DFT results

- MoNb2Ta2Se10 (Cm, No. 8), Bi atom occupying a Se lattice site (site 8 of 10), 1 in 30: SOGGA electronic DOS in a window of about ±0.4 eV centered on the Fermi energy 0.563 states/eV per atom